* product complex of the vapor-phase ligand redistribution WHCl4 + AlH3 → WH2Cl3 + AlH2Cl, spin doublet: ωB97X-V W-Cl bond length (bond that breaks during the reaction) 4.39 Å, W-Cl Mayer bond order (bond broken by the reaction) 0.00, Al-H bond length (bond that breaks during the reaction) 3.07 Å, Al-H Mayer bond order (bond broken by the reaction) 0.00, W-H bond distance (bond that forms during the reaction) 1.67 Å, W–H Mayer BO (bond made in the reaction) 0.95
* homogeneous gas-phase protolytic reaction between WOCl4 and CH3SH producing WO(CH3S)Cl3 and HCl: ωB97X-D3(BJ) first reactant's reacting W–Cl bond length 2.28 Å, first-reactant Mayer bond order for the W–Cl bond that undergoes reaction 1.10, Hirshfeld charge of W in the first reactant 0.69 e, second reactant's reacting H–S bond length 1.34 Å, Mayer bond index for the H-S bond that reacts in the second reactant 0.98
* metathesis reaction WO2Cl2 + GeH4 → WH(O)2Cl + GeH3Cl in the gas phase: ωB97X-D3(BJ) first reactant's reacting W–Cl bond length 2.25 Å, first-reactant Mayer bond order for the W–Cl bond that undergoes reaction 1.09, Hirshfeld charge of W in the first reactant 0.78 e, second reactant's reacting Ge–H bond length 1.53 Å, Mayer bond index for the Ge-H bond that reacts in the second reactant 0.96, Hirshfeld (stockholder) charge of germanium in the second reactant 0.24 e